crystal	symmetry	method	density [g/cm³]	energy above competing phases [meV/atom]	cohesive energy [eV/atom]	states at Fermi level [per eV per atom]
zirconium monoiodide (ZrI)	R-3m, #166	r²SCAN+rVV10	6.19	42	4.46	0.19